First-principles data

RPBE//rev-vdW-DF2 predicts that NH3* + I* → NH2* + HI* on NiSi(111) (Ni/Si termination) (remark: not checked against measurements) has a ΔrE for separately adsorbed species of 1.40 eV.

r2SCAN ΔSCF on HSE06 geometries predicts that an O atom (bonded to 2 Si at 1.63 to 1.65 Å with an angle of 121°; 3.4 Å from the defect's centre; 1.8 Å into the Si from the interface) at a Si dangling bond (backed by three Si, a model of the Pb1 centre) (charge 0; spin moment 1 μB; 1.1 Å into the Si from the interface) in a stack of Si4O5N2/Si(001) (remark: atoms' shifts narrowly missed their lab check; one small model of the interface; the mean of any spin-split line) has an EB(O 1s, with defect) − EB(O 1s, same atom without defect) of -0.06 eV.